Simulation summary

PBEsol on HSE06 geometries gives Mg on Al's site next to a vacancy of Al in theta-Al2O3 (space group C2/m) (charge -1, spin 3/2, on the Al site with 4 O at a mean 1.77 Å and the Al site with 6 O at a mean 1.93 Å, about Cs symmetry, nucleus: Al with 6 O at 1.80 to 1.99 Å, part of the defect, 6.25 Å from the atom with the most spin) (remark: the ground state is unsure) a quadrupole coupling constant CQ(²⁷Al) of -7.53 MHz and a Voronoi atomic spin population ρ of -0.002 electrons.

HSE06 hybrid DFT gives a complex of substitutional Zn on the Al site and substitutional Y on the Al site (Zn_Al–Y_Al) in wurtzite AlN (space group P6_3mc) (charge +1, spin 1, about C1 symmetry, nucleus: Al with 4 N at 1.87 to 1.91 Å, 4.34 Å from the atom with the most spin) a quadrupole coupling constant CQ(²⁷Al) of 5.07 MHz, an EFG asymmetry parameter η of 0.37, a Voronoi atomic spin population ρ of -0.003 electrons, a Ns↑ − Ns↓ in the atom's PAW sphere of -0.003 electrons, a net p-electron spin within the atom's projector augmented-wave sphere of -0.004 electrons and a d-orbital spin population in the atom's PAW sphere of 0.004 electrons.